DFT results

[scalar-relativistic PBE0] an isolated pair of neutral Sc and Pb atoms, lowest electronic state found, spin-unrestricted (remark: unlike r2SCAN's): net number of unpaired spins (0.45 Å apart) = 1, net number of unpaired spins (2.4 Å apart) = 3, net number of unpaired spins (2.6 Å apart) = 3
[scalar-relativistic Hartree-Fock] neutral Y atom interacting with a neutral Nb atom in vacuum, lowest electronic state found, unrestricted calculation (remark: the basis may hold a barely bound electron too tightly; unlike r2SCAN's): net number of unpaired spins (0.35 Å apart) = 2
[scalar-relativistic r2SCAN] neutral S atom interacting with a neutral Sr atom in vacuum, lowest electronic state found, unrestricted calculation: net number of unpaired spins (1.1 Å apart) = 2, net number of unpaired spins (1.2 Å apart) = 2, net number of unpaired spins (1.3 Å apart) = 0.00, net number of unpaired spins (1.4 Å apart) = 2, net number of unpaired spins (1.5 Å apart) = 2, net number of unpaired spins (1.6 Å apart) = 0.00
[scalar-relativistic r2SCAN] neutral Na atom interacting with a neutral Tc atom in vacuum, lowest electronic state found, unrestricted calculation (remark: spin-contaminated, so the true ground state's may differ): net number of unpaired spins (0.5 Å apart) = 2, net number of unpaired spins (0.6 Å apart) = 2, net number of unpaired spins (0.7 Å apart) = 2, net number of unpaired spins (1.6 Å apart) = 2
[scalar-relativistic r2SCAN] neutral H atom interacting with a neutral K atom in vacuum, lowest electronic state found, unrestricted calculation: net number of unpaired spins (0.05 Å apart) = 0.00, net number of unpaired spins (0.07 Å apart) = 0.00, net number of unpaired spins (0.2 Å apart) = 2, net number of unpaired spins (0.25 Å apart) = 2, net number of unpaired spins (0.4 Å apart) = 0.00, net number of unpaired spins (0.45 Å apart) = 0.00
[scalar-relativistic CCSD(T)] neutral C atom interacting with a neutral Co atom in vacuum, lowest electronic state found, unrestricted calculation (remark: unlike r2SCAN's): net number of unpaired spins (0.2 Å apart) = 1, net number of unpaired spins (0.35 Å apart) = 1, net number of unpaired spins (0.4 Å apart) = 1
[scalar-relativistic MP2] neutral He atom interacting with a neutral Sc atom in vacuum, lowest electronic state found, unrestricted calculation (remark: unlike r2SCAN's): net number of unpaired spins (0.7 Å apart) = 1
[scalar-relativistic r2SCAN] neutral Sr atom interacting with a neutral Xe atom in vacuum, lowest electronic state found, unrestricted calculation (remark: spin-contaminated, so the true ground state's may differ): net number of unpaired spins (1.3 Å apart) = 0.00, net number of unpaired spins (1.4 Å apart) = 2
[scalar-relativistic r2SCAN] neutral Cs atom interacting with a neutral Bi atom in vacuum, lowest electronic state found, unrestricted calculation: net number of unpaired spins (2.8 Å apart) = 2, net number of unpaired spins (3 Å apart) = 2
[scalar-relativistic r2SCAN] neutral Ne atom interacting with a neutral Rh atom in vacuum, lowest electronic state found, unrestricted calculation: net number of unpaired spins (0.5 Å apart) = 1, net number of unpaired spins (0.6 Å apart) = 1, net number of unpaired spins (0.7 Å apart) = 1, net number of unpaired spins (0.8 Å apart) = 1, net number of unpaired spins (0.9 Å apart) = 1, net number of unpaired spins (1 Å apart) = 1
[scalar-relativistic r2SCAN] neutral K atom interacting with a neutral Sb atom in vacuum, lowest electronic state found, unrestricted calculation (remark: spin-contaminated, so the true ground state's may differ): net number of unpaired spins (0.25 Å apart) = 0.00
[scalar-relativistic LDA] neutral Cl atom interacting with a neutral Lu atom in vacuum, lowest electronic state found, unrestricted calculation (remark: unlike r2SCAN's): net number of unpaired spins (0.45 Å apart) = 0.00, net number of unpaired spins (1 Å apart) = 2
[scalar-relativistic r2SCAN] an isolated pair of neutral Al and W atoms, lowest electronic state found, spin-unrestricted: net number of unpaired spins (2.4 Å apart) = 5
[scalar-relativistic r2SCAN] neutral S atom interacting with a neutral Sn atom in vacuum, lowest electronic state found, unrestricted calculation: net number of unpaired spins (1.2 Å apart) = 0.00, net number of unpaired spins (1.3 Å apart) = 0.00, net number of unpaired spins (1.4 Å apart) = 0.00, net number of unpaired spins (1.5 Å apart) = 0.00, net number of unpaired spins (1.6 Å apart) = 0.00, net number of unpaired spins (1.8 Å apart) = 0.00
[scalar-relativistic Hartree-Fock] an isolated pair of neutral Re atoms, lowest electronic state found, spin-unrestricted (remark: unlike r2SCAN's): net number of unpaired spins (0.45 Å apart) = 0.00, net number of unpaired spins (0.9 Å apart) = 4, net number of unpaired spins (1 Å apart) = 4, net number of unpaired spins (1.1 Å apart) = 4, net number of unpaired spins (1.2 Å apart) = 4, net number of unpaired spins (1.3 Å apart) = 2
[scalar-relativistic CCSD(T)] neutral Ti atom interacting with a neutral Y atom in vacuum, lowest electronic state found, unrestricted calculation (remark: less sure, as one determinant describes the pair poorly; unlike r2SCAN's): net number of unpaired spins (2 Å apart) = 1, net number of unpaired spins (2.2 Å apart) = 1
[scalar-relativistic MP2] neutral Br atom interacting with a neutral I atom in vacuum, lowest electronic state found, unrestricted calculation (remark: unlike r2SCAN's): net number of unpaired spins (0.35 Å apart) = 0.00
[scalar-relativistic PBE0] neutral He atom interacting with a neutral Cr atom in vacuum, lowest electronic state found, unrestricted calculation (remark: unlike r2SCAN's): net number of unpaired spins (0.4 Å apart) = 0.00, net number of unpaired spins (0.7 Å apart) = 0.00
[scalar-relativistic MP2] an isolated pair of neutral Ti and I atoms, lowest electronic state found, spin-unrestricted (remark: less sure, as one determinant describes the pair poorly; unlike r2SCAN's): net number of unpaired spins (1.8 Å apart) = 3
[scalar-relativistic ωB97M-V] neutral Cu atom interacting with a neutral Lu atom in vacuum, lowest electronic state found, unrestricted calculation (remark: unlike r2SCAN's): net number of unpaired spins (1.8 Å apart) = 0.00
[scalar-relativistic r2SCAN] neutral Ne atom interacting with a neutral Sc atom in vacuum, lowest electronic state found, unrestricted calculation: net number of unpaired spins (1 Å apart) = 1, net number of unpaired spins (1.1 Å apart) = 1, net number of unpaired spins (1.2 Å apart) = 1, net number of unpaired spins (1.3 Å apart) = 1, net number of unpaired spins (1.4 Å apart) = 1, net number of unpaired spins (1.5 Å apart) = 1
[scalar-relativistic r2SCAN] an isolated pair of neutral Ru and Sn atoms, lowest electronic state found, spin-unrestricted: net number of unpaired spins (0.35 Å apart) = 2, net number of unpaired spins (0.45 Å apart) = 4, net number of unpaired spins (0.5 Å apart) = 6, net number of unpaired spins (0.6 Å apart) = 2, net number of unpaired spins (0.7 Å apart) = 0.00, net number of unpaired spins (0.8 Å apart) = 0.00
[scalar-relativistic r2SCAN] neutral Li atom interacting with a neutral As atom in vacuum, lowest electronic state found, unrestricted calculation: net number of unpaired spins (0.35 Å apart) = 0.00, net number of unpaired spins (0.4 Å apart) = 0.00, net number of unpaired spins (0.45 Å apart) = 0.00, net number of unpaired spins (0.5 Å apart) = 0.00, net number of unpaired spins (0.6 Å apart) = 0.00, net number of unpaired spins (0.7 Å apart) = 0.00
[scalar-relativistic r2SCAN] an isolated pair of neutral Cd and In atoms, lowest electronic state found, spin-unrestricted (remark: spin-contaminated, so the true ground state's may differ): net number of unpaired spins (0.5 Å apart) = 1
[scalar-relativistic LDA] neutral Cu atom interacting with a neutral Sb atom in vacuum, lowest electronic state found, unrestricted calculation (remark: unlike r2SCAN's): net number of unpaired spins (0.4 Å apart) = 0.00
[scalar-relativistic MP2] neutral Y atom interacting with a neutral Te atom in vacuum, lowest electronic state found, unrestricted calculation (remark: unlike r2SCAN's): net number of unpaired spins (1.6 Å apart) = 1
[scalar-relativistic r2SCAN] neutral Si atom interacting with a neutral Xe atom in vacuum, lowest electronic state found, unrestricted calculation: net number of unpaired spins (2 Å apart) = 2, net number of unpaired spins (2.2 Å apart) = 2, net number of unpaired spins (2.4 Å apart) = 2, net number of unpaired spins (2.6 Å apart) = 2, net number of unpaired spins (2.8 Å apart) = 2
[scalar-relativistic MP2] an isolated pair of neutral P and Cr atoms, lowest electronic state found, spin-unrestricted (remark: less sure, as one determinant describes the pair poorly; unlike r2SCAN's): net number of unpaired spins (1.1 Å apart) = 5
[scalar-relativistic r2SCAN] neutral Co atom interacting with a neutral Zr atom in vacuum, lowest electronic state found, unrestricted calculation: net number of unpaired spins (0.6 Å apart) = 3, net number of unpaired spins (0.7 Å apart) = 1, net number of unpaired spins (0.8 Å apart) = 1, net number of unpaired spins (0.9 Å apart) = 1, net number of unpaired spins (1 Å apart) = 1, net number of unpaired spins (1.4 Å apart) = 1
[scalar-relativistic MP2] an isolated pair of neutral Rh and Ba atoms, lowest electronic state found, spin-unrestricted (remark: unlike r2SCAN's): net number of unpaired spins (0.6 Å apart) = 5, net number of unpaired spins (0.8 Å apart) = 1
[scalar-relativistic r2SCAN] an isolated pair of neutral Se and Y atoms, lowest electronic state found, spin-unrestricted: net number of unpaired spins (0.7 Å apart) = 1, net number of unpaired spins (0.8 Å apart) = 1, net number of unpaired spins (0.9 Å apart) = 1, net number of unpaired spins (1 Å apart) = 3, net number of unpaired spins (1.1 Å apart) = 3, net number of unpaired spins (1.2 Å apart) = 3
[scalar-relativistic r2SCAN] an isolated pair of neutral He and Mg atoms, lowest electronic state found, spin-unrestricted: net number of unpaired spins (3.25 Å apart) = 0.00